Calculated properties

When GaSeBr (Pnnm) is calculated with derived from a calculation of effective masses (r2SCAN on HSE06+D3's structure, without spin-orbit coupling), the average in-plane electron effective mass (r2SCAN) is 0.25 mₑ. When rhombohedral MgIn2Se4 (R-3m, rhombohedral) is calculated with derived from a calculation of effective masses (r2SCAN on HSE06+D3's structure, without spin-orbit coupling), the average in-plane electron effective mass (r2SCAN) is 0.14 mₑ. When trigonal InTeCl (P3m1, trigonal) is calculated with derived from a calculation of effective masses (r2SCAN on HSE06+D3's structure, without spin-orbit coupling), the average in-plane electron effective mass (r2SCAN) is 0.17 mₑ. We ran derived from a calculation of effective masses (r2SCAN on HSE06+D3's structure, without spin-orbit coupling) on hexagonal MoSe2 (P6_3/mmc, hexagonal) and found that its average in-plane electron effective mass (r2SCAN) is 0.67 mₑ.